Computed values

RPBE gives a monoclinic CuF2(001) slab (7.0 Å thick film) a work function φ of 7.10 eV. PBEsol predicts that a (110)-oriented slab of BP (thickness ≈ 10 Å, Sb substituted for the outermost P) has a work function φ of 4.07 eV. r2SCAN+rVV10 gives a Pd2BiSb(11-20) slab (space group P-6m2) (8.4 Å thick film) a work function φ of 4.66 eV. PBEsol gives the (100) surface of BaMgGe (space group P4/nmm) (9.3 Å film) a work function φ of 2.61 eV. PBEsol predicts that a (100)-oriented slab of AgIn (≈7-Å-thick layer with the outermost In substituted by Sn, indices in the ordered crystal's lattice basis) has a work function φ of 4.32 eV. RPBE gives a Ti2GeSi3(001) slab (space group P2/c) (8.6 Å thick film) a work function φ of 3.69 eV. r2SCAN+D3(BJ) predicts that a freestanding sheet of TaWMo2S8 (space group Cm) (2-layer) has a work function φ of 5.91 eV. r2SCAN+rVV10 gives a sheet of ScGe2SbS5 (space group P3m1) (2 layers) (remark: doubtful) a work function φ of 6.55 eV. rev-vdW-DF2 gives a TaW2N3(11-20) slab (space group P-6m2) (4.4 Å thick film) a work function φ of 4.44 eV. LDA predicts that a HfZr2N3(110) slab (space group I4/mmm) (9.2 Å thick film) has a work function φ of 2.36 eV. BLYP gives a Ti5MoN6(100) slab (space group C2/m) (13.4 Å thick film) a work function φ of 2.81 eV. PBEsol gives the (110) surface of Mo5As4 (space group I4/m) (20.3 Å film) a work function φ of 4.21 eV. PBEsol gives a (110)-oriented slab of MnCoAl2 (film thickness ~8 Å) a work function φ of 4.77 eV. PBEsol predicts that a ZrWC(11-20) slab (space group P3m1) (6.2 Å thick film) has a work function φ of 3.30 eV. r2SCAN gives the (010) surface of NiZnS4 (space group P21/c) (11.4 Å film) a work function φ of 4.92 eV. PBE+rVV10L gives a CoPd(11-20) slab (space group P-6m2) (9.3 Å thick film) a work function φ of 4.60 eV. r2SCAN predicts that a CsTaTe3(10-10) slab (space group P6_3/mmc) (6.9 Å thick film) has a work function φ of 3.81 eV. LDA predicts that a (001) film of LuS (about 11 Å thick) has a work function φ of 2.82 eV. LDA gives a freestanding sheet of HfTiSe4 (space group C2/m) (3-layer) a work function φ of 5.61 eV. PBEsol predicts that a NiAs-type CrTe(11-20) slab (space group P6_3/mmc) (8.1 Å thick film) has a work function φ of 4.30 eV. vdW-DF-C09 predicts that a ZrMoTe8(100) slab (space group P422) (19.4 Å thick film) has a work function φ of 4.95 eV. r2SCAN+rVV10 gives a freestanding sheet of MnFeP2Te6 (space group R3) (1-layer) (remark: doubtful) a work function φ of 4.69 eV. r2SCAN gives a CoNiB2(010) slab (space group Amm2) (7.2 Å thick film) a work function φ of 5.04 eV. PBE gives the (10-10) surface of 1T-RhTe2 (space group P-3m1) (10.2 Å film) a work function φ of 4.69 eV. PBE gives the (110) surface of Ta2NbC3 (space group I4/mmm) (6.7 Å film) a work function φ of 3.52 eV. r2SCAN+rVV10 predicts that a Mn3Sn(0001) slab (space group P6_3/mmc) (4.2 Å thick film) (remark: doubtful) has a work function φ of 4.32 eV. LDA gives the (100) surface of CaNi2Si2 (space group I4/mmm) (6.0 Å film) a work function φ of 3.99 eV. LDA gives a C11b Cr2Al(100) slab (space group I4/mmm) (8.9 Å thick film) (remark: doubtful) a work function φ of 4.21 eV. r2SCAN gives a LiTiO2(100) slab (space group I4_1/amd) (8.1 Å thick film) a work function φ of 1.89 eV. PBEsol gives a delta-AuSn(10-10) slab (7.5 Å thick film) a work function φ of 4.24 eV. PBEsol gives a VNbS4(100) slab (space group Cmmm) (16.4 Å thick film) a work function φ of 5.29 eV. AM05 predicts that a (001) film of FeSb2 (about 8 Å thick, with Ni for the outermost Fe) has a work function φ of 4.29 eV.